HSE06 predicts that a substitutional bromine impurity at the oxygen site (Br<sub>O</sub>) (4-fold site) in PbO<sub>2</sub> in #62 (1/16 substitution) has a density of states within about 0.4 eV of the Fermi level of 0.063 states/eV per atom.
TM predicts that a neutral phosphorus monovacancy (V<sub>P</sub>) (3-fold site) in TaRhP in #157 (cell size N<sub>atoms</sub> = 27) has a density of states within about 0.4 eV of the Fermi level of 0.669 states/eV per atom.